orthorhombic La2YHf (Pmmm) by MS0 → atomic volume 30.6 Å^3/atom
tetragonal HfRu2B2 (I4/mmm), under 4 GPa by HSE06 → atomic volume 11.8 Å^3/atom
monoclinic RbInSe (P21/m) by SOGGA → atomic volume 32.5 Å^3/atom
Sc3WRu4 (P4/mmm) by SevenNet-0 (machine-learned potential) → atomic volume 16.2 Å^3/atom